DFT results

GaF3 (amorphous), ligand transfer F* + TiCl4 → Cl* + TiFCl3, which hands Cl to a top Ga atom (originally bonded to 5 F), cell area 1.39 nm²
functional: ωB97M-V//r2SCAN+rVV10
remark: not checked against measurements; one site of one small amorphous model
energy of the most strongly bound state found (relative to the separated reactants): -2.33 eV
reaction energy (from the most strongly bound state found to the separated products): 1.68 eV

the reaction HfCpCl3* + H* → HfCpCl2* + HCl* on Si-terminated HfSi(210) (axes b < c < a)
functional: harmonic transition-state theory on rev-vdW-DF2
remark: this method missed its lab check on barriers; a reactant or product has no intact minimum
log10 of the forward rate constant in s⁻¹ (200 °C, per site at unit coverages): -6.9
log10 of the forward rate constant in s⁻¹ (300 °C, per site at unit coverages): -3.2
log10 of the forward rate constant in s⁻¹ (400 °C, per site at unit coverages): -0.6

amorphous InGaO_x (In/Ga = 1/2), metal with a share of the trapped electrons at an O vacancy (charge 0)
functional: r2SCAN ΔSCF
remark: not checked against measurements; a learned potential made the glass; some sites may ionize in a larger cell; some sites include a lasting rearrangement of the glass
core-level In 3d binding-energy shift (relative to its element's mean in the defect-free film, mean over 25 sites where that is In): -0.32 eV
core-level In 3d binding-energy shift (relative to its element's mean in the defect-free film, lowest of 25 sites where that is In): -1.12 eV
core-level In 3d binding-energy shift (relative to its element's mean in the defect-free film, highest of 25 sites where that is In): 0.03 eV
scatter (1σ) of the core-level In 3d binding-energy shift (over 25 sites where that is In): 0.31 eV
core-level In 3d binding-energy shift (relative to its element's mean in the defect-free film, mean over the 5 sites where it's bonded to 3 O): -0.10 eV
core-level In 3d binding-energy shift (relative to its element's mean in the defect-free film, mean over the 14 sites where it's bonded to 4 O): -0.39 eV

3C-SiC (F-43m), B on Si's site, net spin 1 μB at charge 0 and 0 μB at charge -1
functional: DFT-HSE06
remark: such barriers missed their lab check, and real ones can be far lower
classical capture barrier from the configuration-coordinate curves (electron capture at charge 0): 0.13 eV

a-InGaZnO (In:Ga:Zn = 1:3:2), Ga atom (bonded to 4 O; 3.35 Å from the defect) at interstitial H (charge +1; as a hydroxyl; nearest metals Ga at 2.3 Å, Zn at 2.4 Å, Zn at 2.4 Å, Ga at 2.7 Å and Zn at 2.7 Å)
functional: HSE06 on r2SCAN geometries
remark: such values missed their lab check; a learned potential made the glass
quadrupole coupling C_Q of ⁷¹Ga: 14.3 MHz

wurtzite AlN (P63mc), O on N's site next to Zr on Al's site, charge -2, C1 symmetry
functional: DFT-r2SCAN
mean distance from O to 2 Al neighbours (for the defect's O): 1.818 Å
net spin moment: 0 μB

α-quartz SiO2 (P3221), Re on Si's site, charge 0, spin 1/2, about C2 symmetry, nucleus: O with 2 Si at 1.61 Å, 4.25 Å from the atom with the most spin, mean of 2 alike
functional: r2SCAN on HSE06 geometries
quadrupole coupling eQVzz/h of ¹⁷O: -5.25 MHz
net spin on the atom (in its Voronoi cell): 0.001 electrons

a-InGaZnO4 cooled at a rate of 3 × 10¹² K/s, O atom (bonded to 3 In and 1 Zn; 3.22 Å from the defect) at an O vacancy holding one H (charge +1; as H on metal; the missing O was bonded to 1 In, 1 Ga and 1 Zn; nearest metals Ga at 1.9 Å, Zn at 1.9 Å, In at 2.2 Å, Ga at 3.5 Å and Ga at 3.5 Å)
functional: LAK on r2SCAN geometries
remark: such values missed their lab check; a learned potential made the glass
quadrupole coupling C_Q of ¹⁷O: 2.66 MHz